DFT results

Si3C2Ge (P3m1)
functional: PET-MAD-S 1.6 (machine-learned potential)
remark: without LO-TO splitting
ω_max(Γ): 865 cm⁻¹

ScAl₃N₄ (Pm3̄m), +3% uniaxial strain along [110]
functional: DFT-PBEsol
softest optical mode frequency at q = 0 (negative if unstable): 215.3 cm⁻¹
average high-frequency dielectric constant: 6.720

ε-iron monosilicide
functional: DFT-PBEsol
softest optical mode frequency at q = 0 (negative if unstable): 212.6 cm⁻¹

Ti3NbCo8 (R3m)
functional: DFT-PBE
DOS near EF (about ±0.4 eV): 1.397 states/eV per atom

InAl₃N₃As (P3m1)
functional: DFT-PBE
remark: doubtful: the k-mesh, or the interpolation on it, may be too coarse
DOS near EF (about ±0.2 eV): 0.134 states/eV per atom

CsICl2 (R-3m)
functional: MACE-MPA-0 (machine-learned potential)
remark: without LO-TO splitting
ω_max(Γ): 258 cm⁻¹

NbMo (Pm3̄m)
functional: DFT-PBE
cell volume per atom: 16.8 Å³/atom

InTe (Fm-3m), at 3 GPa
functional: PBE+D3
DOS near EF (about ±0.2 eV): 0.445 states/eV per atom